{"formula": "w-aluminum nitride", "case": "silicon-sulfur pair (Si_Al–S_N), 0 charge state, slightly distorted from Cs to C1 symmetry", "xc": "PBEsol at r2SCAN's lattice", "mean separation of the defect's silicon atom from 3 neighbouring nitrogen atoms [Å]": 1.818}